Calculated properties

α-cristobalite SiO2(101) with 4.9 single silanols per nm², N atom (in a molecule with no bond to the surface; bonded to H and 2 C; accepting an H bond from O) of intact adsorbed HNEt2, coverage 0.61 per nm²
functional: r²SCAN ΔSCF on r²SCAN+rVV10 geometries
remark: not checked against measurements; at best metastable, as a reacted form is lower
core-level N 1s binding-energy shift (relative to N bonded to H and 2 C in gaseous HNEt2): 0.77 eV
initial-state part of the N 1s shift (relative to N bonded to H and 2 C in gaseous HNEt2): 1.57 eV
final-state (screening) part of the N 1s shift (relative to N bonded to H and 2 C in gaseous HNEt2): -0.80 eV

hydroxylated (001) surface of monoclinic HfO2 with 7.6 bridging OH groups per nm², N atom (bonded to 2 C and Hf, and to Hf of the surface) of intact adsorbed HfCp(NMe2)3, adsorbed at an areal density of 0.95/nm²
functional: r²SCAN ΔSCF on r²SCAN+rVV10 geometries
remark: not checked against measurements; partly dissociated, with a bond stretched by over 18%; at best metastable, as a reacted form is lower
core-level shift of N 1s, referenced to N bonded to 2 C and Hf in isolated HfCp(NMe2)3, mean of 3 such atoms: -0.31 eV
initial state contribution to the N 1s XPS shift relative to N bonded to 2 C and Hf in HfCp(NMe2)3 vapour, mean of 3 such atoms: 0.78 eV
screening contribution to the N 1s binding-energy shift relative to N bonded to 2 C and Hf in cyclopentadienyltris(dimethylamido)hafnium vapour, averaged over 3 such atoms: -1.09 eV